rev-vdW-DF2 gives the band of the rock of CH3 bonded to Si (the highest in wavenumber of 3 such; 3 modes per cell) at the reacting site before the step O-SiMe3* + MoO2Cl2 → O-MoO2Cl* + SiMe3Cl (earlier: SiMe3(NMe2) binds at O-H and loses NMe2 as HNMe2) on α-cristobalite SiO2(101) with 4.9 single silanols per nm² (1.6 nm² cell) (remark: such values missed their lab check in r2SCAN+rVV10) an intensity-weighted harmonic frequency ΣI_iω_i/ΣI_i of 839 cm⁻¹.